First-principles data

| compound | symmetry | functional | lowest q = 0 optical phonon frequency ν_opt (minus sign if imaginary) [cm^-1] | average electronic part of the relative permittivity | lattice thermal conductivity at 300 K, averaged over x, y and z [W/m-K] | basal-plane (⊥ c) lattice thermal conductivity at T = 300 K [W/m-K] | lattice thermal conductivity in the c direction at 300 K [W/m-K] | mean phonon thermal conductivity κph at 300 K, excluding phonon-isotope scattering [W/m-K] |
|---|---|---|---|---|---|---|---|---|
| NaLiSeO₄ | I4̄ | GGA-PBEsol | 116.3 | 2.367 | 1.430 | 1.591 | 1.107 | 1.433 |